crystal	symmetry	case	theory	remark	result
one F atom replacing one O atom in amorphous In-Ga oxide (In:Ga atomic ratio 3:1)	-	average over sites	HSE06	a learned potential made the glass; not checked against measurements; a lower hop is often missed; one hop doesn't show how mobile it is	minimum hopping barrier E$_b$ of F in charge state +1 1.74 eV
wurtzite AlN	P6$_3$mc	(Ca$_\text{Al}$ + Mg$_\text{Al}$) complex, charge +1, spin 3/2, about Cs symmetry, nucleus: Al with 4 N at 1.85 to 1.95 Å, 4.08 Å from the atom with the most spin, mean of 2 alike	r²SCAN on HSE06 geometries	a state with opposed spins is lower; the ground state is unsure	²⁷Al quadrupolar coupling constant 10.3 MHz; net unpaired spin inside the atomic Voronoi polyhedron -0.003 electrons